We ran DFT-PBEsol on the Al_4 cluster on α-cristobalite SiO₂(101) (2.4 OSiMe3/nm², 2.4 OH/nm²) (unreacted with the surface) (remark: the same calculation in r2SCAN+rVV10 missed its lab check; may include a change of the surface itself; an atom lies within the surface; rests on an intact structure that is metastable against reacting with the surface; the flat form isn't level) and found that its heaped or upright minus flat-lying energy difference is -0.49 eV.